First-principles data

tetragonal ordered Ge0.5Si0.5S2 (space group I-4) | HSE06 | calculated direct band gap: 3.81 eV | calculated band gap with SOC: 3.57 eV
monoclinic Bi3 La2 Sb3 Sr6 (space group C2) | r2SCAN | calculated direct band gap: 0.87 eV
orthorhombic Ca1 Pb1 Sr1 (space group Pnma) | HSE06 | calculated direct band gap: 0.64 eV | calculated band gap with SOC: 0.43 eV
β-NaFeO2-type cadmium germanium nitride | HSE06 | calculated direct band gap: 2.24 eV | calculated band gap with SOC: 2.24 eV
triclinic Bi8 Ir1 O28 Si7 (space group P1) | HSE06 | calculated direct band gap: 2.26 eV
orthorhombic O4 S3 Y4 (space group Amm2) | HSE06 | calculated direct band gap: 3.09 eV
monoclinic Al2 Ga1 In1 O6 (space group C2/m) | HSE06 | calculated direct band gap: 4.39 eV
tetragonal Bi1 La1 O1 Se2 (space group P4/nmm) | HSE06 | calculated direct band gap: 1.02 eV